Formula, Space group, Method, Result
orthorhombic rubidium ferrate, Pnma, r2SCAN+U, electron mass (along b) 3.1 m_e; electron mass (along c) 7.7 m_e
AgV2(PO4)(P2O7), C2/c, r2SCAN+U, electron mass (along c) 4.0 m_e; electron mass (along b) 4.9 m_e; electron mass (normal to the bc plane) 30 m_e
Ba4InNbO8, Cmmm, r2SCAN, electron mass (along b) 0.84 m_e; electron mass (along a) 1.5 m_e; electron mass (along c) 2.5 m_e
tetragonal Sr2SeS, P4/mmm, r2SCAN+rVV10, electron mass (in the ab plane) 0.40 m_e; electron mass (along c) 0.43 m_e
chlorothionite (K2Cu(SO4)Cl2), -, r2SCAN, electron mass (along a) 5.2 m_e
monoclinic CuMg5Cl12, C2/m, r2SCAN+rVV10, electron mass (along b) 7.7 m_e
LiLaOS, P4/nmm, r2SCAN, electron mass (in the ab plane) 0.55 m_e; electron mass (along c) 2.7 m_e
Bi2InTaO7, Imma, r2SCAN, electron mass (along c) 0.41 m_e; electron mass (along b) 0.70 m_e; electron mass (along a) 0.85 m_e